Calculated properties

bare Ru(0001) surface, tetrakis(dimethylamido)hafnium adsorbed on a full inhibitor layer of 2,2,6,6-tetramethyl-3,5-heptanedione (enol) (bound by Hthd → C11H19O2* + ½ H2; 1.9 per nm²), less one molecule per cell,, supercell area of 1.57 nm² by r²SCAN+rVV10 => shortest distance from the molecule's H to the surface's Ru 2.01 Å, height of the precursor's Hf above the undisturbed layer's top heavy atom 0.3 Å, net Bader charge of the adsorbed molecule 0.06 e